Calculated properties

* InGaZnO₄ (amorphous, quench rate = 3 K/ps), O atom (bonded to 2 In and 1 Zn; 3.86 Å from the defect) at an O vacancy holding one H (charge -1; as H on metal; the missing O was bonded to 2 Ga and 1 Zn; nearest metals Ga at 1.6 Å, Zn at 1.7 Å, Ga at 2.1 Å, Ga at 3.1 Å and Zn at 3.5 Å): LAK on r2SCAN geometries (remark: such values missed their lab check; a learned potential made the glass; it may ionize in a larger cell; metals trap two of the electrons, and in HSE06 such forms are almost never as stable as charge +1) quadrupole coupling C_Q of ¹⁷O 5.11 MHz
* amorphous In-Ga-Zn-O (In:Ga:Zn = 1:1:2), O atom (bonded to 1 In, 1 Ga and 1 Zn; 3.82 Å from the defect) at interstitial H (charge +1; as a hydroxyl; nearest metals In at 2.5 Å, Zn at 2.5 Å, In at 2.7 Å, In at 2.7 Å and Zn at 2.7 Å): DFT (r2SCAN) (remark: such values missed their lab check; a learned potential made the glass) quadrupole coupling C_Q of ¹⁷O 5.29 MHz, field-gradient asymmetry η 0.24